First-principles data

subsurface interstitial N under the Al/Sc-terminated Al3Sc(111) surface, 1.1 N atoms/nm², most stable site up to 2.15 Å deep by RPBE on rescaled rev-vdW-DF2 geometries (remark: the same calculation in rev-vdW-DF2 missed its lab check on pure metals) -> absorption energy of N relative to NH3(g) − 3/2 H2(g) (negative = exothermic) 0.11 eV, energy relative to adsorbed N 0.14 eV
O2 on β-Si3N4(0001) with surface coverages of 6.0 OH/nm² and 6.0 NH/nm², molecular adsorbate, areal density 0.67 nm⁻² by ωB97M-V//r2SCAN+rVV10 (remark: not checked against measurements; the surface is metastable, as it has a lower form) -> E_slab+ads − E_slab − E_ads,free -0.15 eV
c-silicon, Au_Si, charge 0, spin 1/2, about C1 symmetry, nucleus: Si with 3 Si at 2.30 to 2.39 Å and 1 Au at 2.41 Å, 3.82 Å from the atom with the most spin by HSE (remark: not the lowest state that a search found; the ground state is unsure; rough, as it's sensitive to the k-mesh; the isotropic part lacks core polarization) -> ²⁹Si principal hyperfine coupling constant (smallest in magnitude) 39.4 MHz, ²⁹Si principal hyperfine coupling constant (intermediate in magnitude) 41.2 MHz, largest-magnitude principal component of A(²⁹Si) 68.9 MHz
pristine (100) surface of TiN, reaction Mo(C6H6)2 → C12H11Mo* + H* (by C-H scission, on the surface's metal atoms) at a full inhibitor layer of bis(dimethylamino)dimethylsilane (bound by SiMe2(NMe2)2 → SiC4H12N* + C2H6N*; 1.1 per nm²), less one molecule per cell,, surface cell area 1.78 nm², p = 10 Pa by transition-state theory on optB88-vdW//r2SCAN+rVV10 (remark: not checked against measurements; a structure isn't fully relaxed; assumes that the H is carried off; its electronic state is in doubt; with estimated vibrations) -> lg(r_net / s⁻¹) per site, competing pathways excluded, T = 150 °C -6.2, lg(r_net / s⁻¹) per site, competing pathways excluded, T = 250 °C -5.0, lg(r_net / s⁻¹) per site, competing pathways excluded, T = 350 °C -4.1
H interstitial near the amorphous Al2O3/amorphous InGaZn4O7 interface, 4.0 Å deep in the amorphous Al2O3 measured from interface #1, number of bonds: 1 to O for charge +1 e, 2 to Al for charge -1 e by TASK (remark: one site in one model; shallow levels aren't counted) -> equilibrium charge state over the entire bandgap of amorphous InGaZn4O7 1 e
melt-quenched amorphous InGaZnO4 (quench rate 3 K/ps), H atom (neighbours In at 1.85 Å (which has 4 O); nearest O at 2.52 and 2.60 Å) at an O vacancy holding one H (charge +1; as H on metal; the missing O was bonded to 3 Ga; nearest metals Ga at 1.6 Å, Ga at 2.1 Å, Ga at 2.7 Å, Ga at 2.8 Å and In at 3.3 Å) by r²SCAN (remark: such values missed their lab check, which had only other elements; a learned potential made the glass; includes a lasting rearrangement of the glass) -> electric quadrupole coupling constant C_Q of the ²H nucleus 0.036 MHz, asymmetry parameter of the nuclear quadrupole interaction 0.33
alpha-aluminum oxide (space group No. 167), Fe_Al, net spin moment: 4 μB for charge +1, 5 μB for charge 0, metastable defect configuration for charge +1 by r²SCAN (remark: such energies were too low in their lab check) -> vertical emission energy for radiative electron capture at charge state +1 4.99 eV, E_opt (vertical), hole photoionization to the valence band from charge +1 2.16 eV
coherent epitaxial Ti film on Mo(110) by GGA-PBEsol (remark: the same calculation in r2SCAN+rVV10 missed its lab check on wetting; a layer relaxed to another structure in this method) -> differential formation energy per atom of monolayer 3 (reference: unstrained bulk metal) 0.07 eV
acid dissociation [Si(C6H5O2)2(OH)2] ⇌ [Si(C6H4O2)2(OH)]⁻ + H2O + H⁺ in aqueous solution, ligand, in any protonation state: catecholate by ωB97M-V/SMD//B3LYP-D4 with no outer waters and a literature proton hydration energy (remark: this method missed its lab check; the method's mean absolute error on like measurements is 4.1 log units) -> acid dissociation constant (pKa) at 25 °C -3.6, standard Gibbs free energy of reaction at 25 °C -20.4 kJ mol⁻¹
molybdenum (space group No. 229), freestanding (100) thin film (t = 0.95 nm), 6 atomic layers thick, [011] transport direction, T = 300 K by RPBE on rescaled r2SCAN geometries (remark: not checked against measurements) -> Sharvin conductance per width G_Sh/W at a Fermi-level offset of -0.2 eV 13.7 G₀/nm, Sharvin conductance per width G_Sh/W at a Fermi-level offset of -0.1 eV 13.2 G₀/nm, Sharvin conductance per width G_Sh/W at a Fermi-level offset of +0.1 eV 11.0 G₀/nm, Sharvin conductance per width G_Sh/W at a Fermi-level offset of +0.2 eV 9.01 G₀/nm
atomic Cl(ads) layer on ZrSi2(021) (Si-term., c < a < b), simulation cell of 0.92 nm² in the surface plane by r2SCAN+rVV10//rev-vdW-DF2 (remark: not checked against measurements; the surface itself rearranges; lies above a mixture of thinner and denser layers in rev-vdW-DF2) -> integral formation energy per adsorbate at 7.6 nm⁻², referred to gaseous Cl2 -2.26 eV
cobalt monosilicide (space group No. 198), chemical (antisite) disorder, long-range order parameter 0.50, where 1 is ordered and 0 random, begun with parallel moments by LDA on PBEsol geometries (remark: the lattice partly rebuilt itself on relaxing; a cell changed shape, which a film might not allow; not fully relaxed) -> mean absolute value of the on-site magnetic moments m_i 0.01 μ_B, maximum absolute atomic magnetic moment 0.93 μ_B
H-atom loss on electron ionization of gaseous TiH2Cl2 (products: TiHCl2⁺ + H + 2 e⁻) by CCSD(T)//ωB97X-D3(BJ) (remark: not checked against measurements; some of this molecule's thresholds have a large triples correction; a ground state's spin is unsure) -> 0 K thermochemical limit for the reaction 10.89 eV
Fe–Rb pair (neutral atoms, isolated), lowest state found, φ defined by V(r) = (Z_1Z_2e²/4πε_0r)φ(r) by scalar-relativistic r2SCAN (remark: not checked against measurements) -> φ(r = 1.2 Å) 0.00385, φ(r = 1.3 Å) 0.00268, φ(r = 1.4 Å) 0.00185, φ(r = 1.5 Å) 0.00128, φ(r = 1.6 Å) 0.000900, φ(r = 1.8 Å) 0.000459
dissociative electron attachment to gas-phase WBr5 yielding WBr4⁻ + Br by r2SCAN-D4//ωB97X-D3(BJ) (remark: not checked against measurements) -> 0 K thermochemical limit for the reaction 0.10 eV
gaseous BrF4, name: bromine tetrafluoride by binary-encounter-Bethe (BEB) theory on Hartree-Fock orbitals with an ωB97M-V threshold (remark: not checked against measurements) -> maximum total electron-impact ionization cross section 6.72 Å², incident electron energy at maximum ionization cross section 119 eV
gas-phase dissociative electron attachment e⁻ + Mo(allyl)(CO)2 → Mo(allyl)(CO)⁻ + CO by r2SCAN-D4//ωB97X-D3(BJ) (remark: not checked against measurements; a ground state's spin is unsure) -> 0 K thermochemical limit for the reaction 1.03 eV
gaseous MoO(OH), name: hydroxooxomolybdenum by r2SCAN-D4//ωB97X-D3(BJ) (remark: not checked against measurements) -> IE_v 8.17 eV, IE_ad 8.07 eV, vertical EA 0.69 eV, adiabatic electron affinity 0.77 eV, negative-ion vertical detachment energy 0.77 eV
CH3C(O)CHC(O)CHO* + O* → CH3C(O)CHC(O)CO* + OH* on Cu(111) by rev-vdW-DF2 (remark: this method missed its lab check; the barrier may be too low, as DFT didn't follow the whole path) -> reaction barrier referenced to the separately adsorbed reactants 0.97 eV
Br-atom loss on electron ionization of gaseous RhBr(CO)3 (products: Rh(CO)3⁺ + Br + 2 e⁻) by ωB97M-V//ωB97X-D3(BJ) (remark: not checked against measurements) -> 0 K thermochemical limit for the reaction 10.44 eV
free-standing brookite TiO2 nanosheet with (100) faces and 6 cation layers, hkl in the 9.2 × 5.4 × 5.1 Å cell setting, 3 H2O/28 Å² adsorbed on each face by r2SCAN on r2SCAN+rVV10 geometries (remark: not checked against measurements; these methods wrongly put other TiO2 phases below rutile) -> 0 K formation energy E_f relative to bulk rutile (P42/mnm) and H2O(g) -189.8 meV per cation, bulk energy of the corresponding polymorph with respect to rutile (P42/mnm) -28.7 meV per cation
SiGe (F-43m) at 6.25% Pb occupancy of the Si site (1.5×10²¹ Pb atoms per cm³), ordered alloy supercell, periodic charge-neutral doping, pristine r2SCAN lattice constants, SOC not included by r²SCAN (remark: not checked against measurements) -> computed host E_g without dopants 0.774 eV, computed doped-supercell band gap (filled to empty bands, sampled k-points) 0.673 eV
gaseous CuF, name: copper monofluoride by ωB97X-D3(BJ) -> E_ZPE 0.037 eV, vibrational wavenumber in the harmonic approximation 590 cm^-1
OH-terminated amorphous HfO2 (6.7 OH nm⁻²), reaction O-H* + Hf(MeCp)2Me(OMe) → O-Hf(MeCp)2(OMe)* + CH4 (Hf(MeCp)2Me(OMe) = methoxo(methyl)bis(methylcyclopentadienyl)hafnium) at a full inhibitor layer of butylphosphonic acid (bound by BuPO3H2 + OH* → PC4H10O3* + H2O; 3.3 per nm²), surface cell area 1.19 nm², p = 10 Pa by transition-state theory on optB88-vdW//r2SCAN+rVV10 (remark: not checked against measurements; a spectator ligand has slipped on or left its metal; an unconfirmed saddle; one patch of a glass that a learned potential made; with estimated vibrations) -> log10 of the first-order rate constant for reaction of the adsorbed species, in s⁻¹, at 250 °C -13.1
CH3C adsorbed on Sc/Si-terminated ScSi(010) (axes c < a < b) by optB88-vdW//rev-vdW-DF2 (remark: the same calculation in rev-vdW-DF2 missed its lab check) -> formation energy ΔE_f with respect to gaseous CH4 and H2 1.92 eV
2H-tungsten diselenide (space group No. 194), Ta_i by r2SCAN+rVV10 -> Bader charge on Ta for defect charge state q = +3 1.60 e, Bader charge on Ta for defect charge state q = +2 1.35 e, Bader charge on Ta for defect charge state q = 0 1.16 e, Bader charge on Ta for defect charge state q = -2 1.18 e
complexation of aqueous [TaO(OH)3(H2O)2] by HNO2 to form [Ta(NO2)(OH)4(H2O)] with loss of H2O, ligand, in any protonation state: nitrite by ωB97M-V/SMD//B3LYP-D4 with no outer waters (remark: not checked against measurements, and ωB97M-V/SMD's mean absolute error on binding constants is 8.1 log units) -> common logarithm of the reaction equilibrium constant at 25 °C 4.4, standard Gibbs free energy of reaction at 25 °C -24.9 kJ mol⁻¹
gallium arsenide (space group No. 216), substitutional Tl on the Ga sublattice at an anti-phase boundary on (110), with an in-plane translation away from the ideal structure, q = 0 by PBEsol on rescaled r2SCAN geometries (VASP) (remark: not checked against measurements; the reference site may not be converged) -> E_seg at the site nearest the fault plane, negative for binding -0.166 eV
adsorbate-free CoSi2(111) cut to expose an intact Si-Co-Si sandwich layer, S atom (bonded to 2 H, and to Co of the surface) of intact adsorbed H2S, at a coverage of 0.91/nm² by PBEsol ΔSCF on r2SCAN+rVV10 geometries (remark: not checked against measurements; at best metastable, as a reacted form is lower) -> ΔE_B(S 2p3/2) relative to S bound to 2 H in H2S(g), with the adsorbate-free work function φ added to the Fermi-referenced E_B -1.15 eV
the gas-phase reaction SiCl3(CH2CH2CH3) + Si(OCH3)(OSiH3)3 → Si(OSiH3)3(OSiCl2(CH2CH2CH3)) + CH3Cl, second reactant: a molecular model of a methoxy group; surface modeled: silica by transition-state theory with Eckart tunneling on r2SCAN-D4//ωB97X-D3(BJ) (remark: not checked against measurements) -> base-10 logarithm of the limiting high-pressure rate constant k_∞ in cm³ molecule⁻¹ s⁻¹ at 100 °C -48.1, base-10 logarithm of the limiting high-pressure rate constant k_∞ in cm³ molecule⁻¹ s⁻¹ at 200 °C -41.6, base-10 logarithm of the limiting high-pressure rate constant k_∞ in cm³ molecule⁻¹ s⁻¹ at 300 °C -37.3, base-10 logarithm of the limiting high-pressure rate constant k_∞ in cm³ molecule⁻¹ s⁻¹ at 400 °C -34.2
C2H4 adsorption on Si-terminated MnP-type RhSi(011), axes ordered b < a < c by rev-vdW-DF2 -> ΔE_ZPE upon adsorption 0.06 eV, total net Bader charge summed over the adsorbate atoms -1.17 e, ΔWF on adsorption, 1.58 nm² per adsorbate -0.12 eV, highest adsorbate normal-mode frequency (harmonic approximation) 2985 cm^-1
non-crystalline In2O3, In atom (bonded to 6 O at 2.08 to 2.31 Å), pristine structure from quench run 1 by r2SCAN with semicore states (remark: such values missed their lab check, which had only other elements; a learned potential made the glass) -> ¹¹⁵In nuclear quadrupole coupling constant (C_Q) 253 MHz